Computed values

Ti3Zn2Ga4 [C2/m, monoclinic] by r2SCAN → mean atoms-in-molecules (AIM) charge on Ti 1.17 e, mean atoms-in-molecules (AIM) charge on Zn -0.45 e, mean atoms-in-molecules (AIM) charge on Ga -0.65 e
NiPt6Cu2 [Fmmm] by r2SCAN → mean atoms-in-molecules (AIM) charge on Ni 0.51 e, mean atoms-in-molecules (AIM) charge on Pt -0.22 e, mean atoms-in-molecules (AIM) charge on Cu 0.42 e
CuIr2O6 [P321, trigonal] by r2SCAN+U → mean atoms-in-molecules (AIM) charge on Cu 1.36 e, mean atoms-in-molecules (AIM) charge on Ir 2.02 e, mean atoms-in-molecules (AIM) charge on O -0.90 e
DyRhGe [Pnma, orthorhombic] by r2SCAN → mean atoms-in-molecules (AIM) charge on Dy 1.57 e, mean atoms-in-molecules (AIM) charge on Rh -1.04 e, mean atoms-in-molecules (AIM) charge on Ge -0.53 e
In2TiCl5 [Cm] by r2SCAN+U+rVV10 → mean atoms-in-molecules (AIM) charge on In 0.81 e, mean atoms-in-molecules (AIM) charge on Ti 1.88 e, mean atoms-in-molecules (AIM) charge on Cl -0.70 e
BaCa4Pd [P21/m, monoclinic] by r2SCAN → mean atoms-in-molecules (AIM) charge on Ba 0.80 e, mean atoms-in-molecules (AIM) charge on Ca 0.58 e, mean atoms-in-molecules (AIM) charge on Pd -3.13 e
Ni6As [P4/mmm] by r2SCAN → mean atoms-in-molecules (AIM) charge on Ni 0.04 e, mean atoms-in-molecules (AIM) charge on As -0.21 e
BaSi6 [Im-3m] by r2SCAN → mean atoms-in-molecules (AIM) charge on Ba 1.37 e, mean atoms-in-molecules (AIM) charge on Si -0.23 e
LaBiSe [I4/mmm, tetragonal] by r2SCAN+rVV10 → mean atoms-in-molecules (AIM) charge on La 1.73 e, mean atoms-in-molecules (AIM) charge on Bi -0.45 e, mean atoms-in-molecules (AIM) charge on Se -1.28 e
MnRh2O6 [P42/mnm, tetragonal] by r2SCAN+U → mean atoms-in-molecules (AIM) charge on Mn 2.04 e, mean atoms-in-molecules (AIM) charge on Rh 1.72 e, mean atoms-in-molecules (AIM) charge on O -0.91 e
MgB2C2 [Cmce, orthorhombic] by r2SCAN → mean atoms-in-molecules (AIM) charge on Mg 1.70 e, mean atoms-in-molecules (AIM) charge on B 1.82 e, mean atoms-in-molecules (AIM) charge on C -2.67 e
Ti2MoCo [P4/mmm, tetragonal] by r2SCAN → mean atoms-in-molecules (AIM) charge on Ti 1.19 e, mean atoms-in-molecules (AIM) charge on Mo -1.11 e, mean atoms-in-molecules (AIM) charge on Co -1.27 e
Y2Rh2Cu [Immm, orthorhombic] by r2SCAN → mean atoms-in-molecules (AIM) charge on Y 1.63 e, mean atoms-in-molecules (AIM) charge on Rh -1.44 e, mean atoms-in-molecules (AIM) charge on Cu -0.38 e
C8HCsN4O2 [P-1] by r2SCAN+rVV10 → mean atoms-in-molecules (AIM) charge on Cs 0.93 e, mean atoms-in-molecules (AIM) charge on C 0.77 e, mean atoms-in-molecules (AIM) charge on O -1.22 e, mean atoms-in-molecules (AIM) charge on N -1.30 e, mean atoms-in-molecules (AIM) charge on H 0.54 e
Hf2ZrNi2Pd2Sb4 [Pm, monoclinic] by r2SCAN → mean atoms-in-molecules (AIM) charge on Hf 1.59 e, mean atoms-in-molecules (AIM) charge on Zr 1.52 e, mean atoms-in-molecules (AIM) charge on Ni -0.45 e, mean atoms-in-molecules (AIM) charge on Pd -0.70 e, mean atoms-in-molecules (AIM) charge on Sb -0.60 e
Zr4CoBi2 [I4/mcm] by r2SCAN → mean atoms-in-molecules (AIM) charge on Zr 1.10 e, mean atoms-in-molecules (AIM) charge on Co -1.80 e, mean atoms-in-molecules (AIM) charge on Bi -1.30 e
Sc3Pd2 [P4/mmm, tetragonal] by r2SCAN → mean atoms-in-molecules (AIM) charge on Sc 1.21 e, mean atoms-in-molecules (AIM) charge on Pd -1.72 e
BaPtAuBi2 [P21/m, monoclinic] by r2SCAN+rVV10 → mean atoms-in-molecules (AIM) charge on Ba 1.32 e, mean atoms-in-molecules (AIM) charge on Pt -1.09 e, mean atoms-in-molecules (AIM) charge on Au -0.66 e, mean atoms-in-molecules (AIM) charge on Bi 0.21 e
La3YS6 [R-3, rhombohedral] by r2SCAN+rVV10 → mean atoms-in-molecules (AIM) charge on La 1.96 e, mean atoms-in-molecules (AIM) charge on Y 2.04 e, mean atoms-in-molecules (AIM) charge on S -1.32 e
Na4SrCl6 [Cmcm, orthorhombic] by r2SCAN → mean atoms-in-molecules (AIM) charge on Na 0.88 e, mean atoms-in-molecules (AIM) charge on Sr 1.64 e, mean atoms-in-molecules (AIM) charge on Cl -0.86 e
SrAg2SnGe [I4mm, tetragonal] by r2SCAN → mean atoms-in-molecules (AIM) charge on Sr 1.41 e, mean atoms-in-molecules (AIM) charge on Ag -0.32 e, mean atoms-in-molecules (AIM) charge on Sn -0.27 e, mean atoms-in-molecules (AIM) charge on Ge -0.51 e
NiPd9Pt2 [P4/mmm] by r2SCAN → mean atoms-in-molecules (AIM) charge on Ni 0.38 e, mean atoms-in-molecules (AIM) charge on Pd 0.01 e, mean atoms-in-molecules (AIM) charge on Pt -0.23 e
GdAl [Cmcm, orthorhombic] by r2SCAN → mean atoms-in-molecules (AIM) charge on Gd 1.08 e, mean atoms-in-molecules (AIM) charge on Al -1.08 e
Ta2Nb5Ru [Pbam] by r2SCAN → mean atoms-in-molecules (AIM) charge on Ta 0.19 e, mean atoms-in-molecules (AIM) charge on Nb 0.20 e, mean atoms-in-molecules (AIM) charge on Ru -1.35 e